Simulation summary

[PBEsol] In₅GaN₆ [P31m], (101̄0) slab, 10.4 Å thick: ionisation energy = 5.33 eV